At the DD-PBE0 on HSE06 geometries level, hafnium-site titanium (Ti<sub>Hf</sub>) in ferroelectric orthorhombic hafnium dioxide (charge +2, spin 1, about C1 symmetry, nucleus: Hf with 7 O at 2.09 to 2.21 Å, 2.17 Å from the atom with the most spin) (remark: hardly checked against measurements for such a metal; a lower, rearranged state exists; the electron may be partly the host's own; the isotropic part lacks core polarization) shows a Hf-177 isotropic HFCC of -9.50 MHz and a ¹⁷⁷Hf anisotropic hyperfine parameter b (A∥ = a + 2b) of -0.38 MHz.